Formula  Symmetry  System  Theory  Theoretical energy gap [eV]
In2Al5P3As4  R3m  -  optB86b-vdW  1.3
La1 Li1 Mg1 Pd2  I-4m2, tetragonal  +1.6% strain applied along the [100] axis  HSE06  0.0
Al2TeSSe  Cc  on the lattice of Ga2TeSSe  HSE06  3.3
La2Sc3P4As  Imm2  +2.4% biaxial strain in the (010) plane, other dimensions held  AM05  0.0
C3 Hf1 Nb1 Ta1  Imm2, orthorhombic  -  LDA  0.0
Zn2CdO3  Immm  -  r2SCAN  0.0
Al2 Hg1 Se4  P-42m, tetragonal  -  B1WC  2.0
Ag2 Na4 O1 Rb2 S3  Pm, monoclinic  -  PBE0+SOC  3.7